Simulation summary

At the r²SCAN+rVV10 level, the band of the skeletal bend at N bonded to two C and Hf (mixed with the skeletal bend at Hf bonded to two N and two O; 2 modes per cell) at the reacting site after the step O-H* + O-Hf(NEtMe)3* → (O)2Hf(NEtMe)2* + HNEtMe (earlier: Hf(NEtMe)4 binds at O-H and loses NEtMe as HNEtMe) on amorphous SiO2 with a surface OH density of 4.1 nm⁻² (simulation cell of 1.5 nm²) (remark: such values missed their lab check in r2SCAN+rVV10; one small patch, and a learned potential made the glass; the product may have lower forms) shows a harmonic band position averaged over modes with intensities as weights of 431 cm^-1 and a harmonic frequency with H replaced by D of 389 cm^-1. According to rev-vdW-DF2, the band of the Hf-Cl stretch of Cl bonded to Hf (mixed with the skeletal bend at Hf bonded to three Cl and three O; skeletal bend at Hf bonded to Cl and six O; one mode per cell) at the reacting site before the step O-HfCl3* + H2O → O-HfCl2(OH)* + HCl (earlier: HfCl4 binds at O-H and loses Cl as HCl) on hydroxylated m-HfO2(-111) with 2.3 terminal and 2.3 bridging OH groups per nm² (simulation cell of 1.3 nm²) (remark: such values missed their lab check in r2SCAN+rVV10; less sure, as it couples to atoms that were held) has a harm. freq. of 349 cm^-1. According to DFT-PBEsol, the band of the Ge-H stretch of GeH bonded to three Ge (2 modes per cell) at the reacting site after the step SiH2Cl2(g) → SiHCl2* + H* (at two bonded surface atoms (bare Ge and bare Ge)) on otherwise H-saturated Ge(110) surface (simulation cell of 1.4 nm²) (remark: the product may have lower forms) has a harmonic band position averaged over modes with intensities as weights of 1999 cm^-1. At the rev-vdW-DF2 level, the band of the rock of CH3 bonded to C (mixed with the skeletal bend at N bonded to two C and Hf; skeletal bend at Hf bonded to three N and O; the 3rd highest in wavenumber of 3 such; one mode per cell) at the reacting site after the step O-H* + Hf(NEtMe)4 → O-Hf(NEtMe)3* + HNEtMe on Si(100)-(2×1), with one OH and one H on each dimer, and every OH on the same side of the row (1.2 nm² cell) (remark: the product may have lower forms) shows a harm. freq. of 432 cm^-1.